Calculated properties

[r2SCAN meta-GGA] MgCu (space group Pm-3m, cubic): magnetic moment = 0.00 μ_B/atom